{"formula": "Ni2As", "sg": "Fm-3m, no. 225", "case": "(111) slab, slab thickness = 15.6 Å", "xc": "DFT (LDA)", "remark": "doubtful: it includes the strain energy of another functional's geometry", "surface energy σ [J m-2]": 1.0}
{"formula": "Ti3Ir2Pd", "sg": "P4/mmm", "case": "(101) surface, 11.1 Å film", "xc": "r2SCAN+SOC", "remark": "doubtful: it includes the strain energy of another functional's geometry", "surface energy σ [J m-2]": 2.4}
{"formula": "Cu2HgSiS3Se", "sg": "Cm, no. 8", "case": "(010) slab, slab thickness = 7.8 Å", "xc": "MS0", "remark": "doubtful: it includes the strain energy of another functional's geometry", "surface energy σ [J m-2]": 0.4}
{"formula": "high-temperature barium germanate", "case": "(100) slab, slab thickness = 4.6 Å", "xc": "rigid-ion Morse (force field)", "surface energy σ [J m-2]": 0.9}
{"formula": "CsK2Cl3", "sg": "Immm, no. 71", "case": "(010) slab, slab thickness = 6.6 Å", "xc": "DFT (r2SCAN)", "surface energy σ [J m-2]": 0.1}
{"formula": "SrMg5In2", "sg": "Immm, no. 71", "case": "(010) slab, slab thickness = 8.7 Å", "xc": "DFT (PBEsol)", "surface energy σ [J m-2]": 0.7}
{"formula": "Sc3As2Se", "sg": "Immm, no. 71", "case": "(010) slab, slab thickness = 10.8 Å", "xc": "DFT (r2SCAN)", "surface energy σ [J m-2]": 0.7}
{"formula": "CrNi4", "sg": "I4/m, no. 87", "case": "(001) slab, slab thickness = 3.4 Å", "xc": "DFT (PBEsol)", "surface energy σ [J m-2]": 2.8}